LiGeS₂ (P1̄, No. 2)
functional: r²SCAN
nearest-neighbour Ge–S distance: 2.16 Å
nearest-neighbour Li–S distance: 2.59 Å